C substituting for Si near the SiO2/4H-SiC interfaces on the (0001) and (000-1) faces, model 3 (1.6 Å into the 4H-SiC from interface 2, the C face, (000-1), of 4H-SiC against SiO2, at a site bonded to 4 C) was studied in r2SCAN (remark: one site in one model; includes a wider rearrangement of the stack; the same calculation in HSE06 missed its lab check), where its effective correlation energy U for defect charge q = -1 equals -0.52 eV.